DFT results

Li2MnGeO4 (space group Pmn21) was studied in DFT (r2SCAN), where its ρ equals 3.85 g/cm³, its energy above the lowest-energy combination of other phases equals -12 meV atom⁻¹ and its E_coh equals 4.80 eV atom⁻¹.